According to r²SCAN, BaAu₂Al₂ (I4/mmm, No. 139) (under 0.5 GPa) has a density of states within about 0.2 eV of the Fermi level of 0.592 states/eV per atom and an enthalpy relative to the P4/nmm structure of 65.93 meV/atom. At the r2SCAN+rVV10 level, MoSTe (R-3m) (on the lattice of TiSTe) shows a density of states within about 0.2 eV of the Fermi level of 0.382 states/eV per atom. According to r²SCAN, CScMo (P3m1, No. 156) has a density of states within about 0.2 eV of the Fermi level of 0.567 states/eV per atom. At the HSE12s level, NiAs-type AlAs shows a density of states within about 0.2 eV of the Fermi level of 0.136 states/eV per atom. According to GGA-PBEsol, Re₃Ir (Pm-3m, No. 221) (in the unit cell of Mn₃Ir) has a density of states within about 0.2 eV of the Fermi level of 0.589 states/eV per atom, a mean Fermi velocity of 7.061 10⁵ m/s, a shear modulus (Hill average) of 433.4 GPa, a Young's modulus (Hill average) of 1142 GPa, an elastic constant C11 of 1391 GPa and an elastic constant C12 of 872.8 GPa. At the GGA-PBEsol level, Cu₃Se₂ (R32, No. 155) ((0001) plane strained biaxially by +3.6%, remaining dimensions unchanged) shows a density of states within about 0.2 eV of the Fermi level of 0.743 states/eV per atom, an energy relative to the unstrained cell of 21.21 meV/atom and a mean in-plane stress, positive in tension of 5.386 GPa. According to PBEsol+SOC, ScOs2Ge2 (I4/mmm) has a density of states within about 0.2 eV of the Fermi level of 0.717 states/eV per atom. At the optB88-vdW level, Hf₈NiPd (P4/mmm, No. 123) (+2% axial strain in the [110] direction) shows a density of states within about 0.2 eV of the Fermi level of 1.046 states/eV per atom. According to LDA, ZrTiSe₂Te₂ (P-3m1, No. 164) has a density of states within about 0.2 eV of the Fermi level of 0.530 states/eV per atom. According to GGA-PBEsol, Mo₂WRu₄Co (C2/m, No. 12) (under 10 GPa) has a density of states within about 0.2 eV of the Fermi level of 0.833 states/eV per atom. According to GGA-PBEsol, MnFe₆Co (P4/mmm, No. 123) (-0.75% axial strain in the [001] direction) has a density of states within about 0.2 eV of the Fermi level of 1.009 states/eV per atom, a spin polarisation near the Fermi level of 32.92 %, a largest spin moment on one atom of 2.261 μB, an energy relative to the unstrained cell of 0.377 meV/atom and a uniaxial stress, positive in tension of -1.381 GPa. At the rMS-RPBEl level, NbIr₂Co (Ama2, No. 40) shows a density of states within about 0.2 eV of the Fermi level of 0.549 states/eV per atom.